We ran LDA on CsKSiF2Br2Cl2 (F222) (remark: doubtful: it includes the strain energy of another functional's geometry) and found that its energy relative to the composition-weighted average of Cs2SiF2Br2Cl2 and K2SiF2Br2Cl2 in their Fmmm forms is 13.36 meV/atom.